hexagonal hafnium monoxide (HfO) [P-62m] by GGA-PBEsol -> near-Fermi-level density of states (DOS, window half-width ≈ 0.4 eV) 0.055 states/eV per atom
monoclinic NbHf2Te6 [C2/m] by r²SCAN+rVV10 -> near-Fermi-level density of states (DOS, window half-width ≈ 0.4 eV) 0.463 states/eV per atom
tetragonal Al5Co4V [P4/mmm] by HSE -> theoretical electronic band gap 0.00 eV
orthorhombic NiPtCo4Fe4 (010) surface [Amm2], slab thickness = 3.6 Å by GGA-PBEsol -> E_surf 2.73 J/m2
monoclinic Au2RbK5Br4 [C2] by GGA-PBEsol (remark: doubtful) -> reciprocal of the direction-averaged inverse hole effective mass 2.632 m_e
monoclinic Mg2BN2Br (001) surface [C2/c], slab thickness = 12.2 Å by HSE12s -> conduction band minimum below the vacuum level 2.44 eV
orthorhombic MgCa2Se3 [Immm] by vdW-DF3-opt1 (remark: doubtful) -> electron effective mass 0.42 m_e
rhombohedral SnFeLa2O6 (11-20) surface [R-3], slab thickness = 8.7 Å by GGA-PBEsol (remark: not the ground state) -> largest atomic spin magnetic moment 3.714 μB